Computed values

* CaNi2O5 (Cmcm, No. 63), Cu_Ni center, 25% Cu: LDA (remark: not the ground state) density of states within about 0.4 eV of the Fermi level 0.590 states/eV per atom, spin polarisation near the Fermi level -23.40 %, largest spin moment on one atom 0.745 μB
* Fe2PdNi (I4/mmm, No. 139): r²SCAN density of states within about 0.4 eV of the Fermi level 0.572 states/eV per atom, spin polarisation near the Fermi level -55.94 %, largest spin moment on one atom 3.024 μB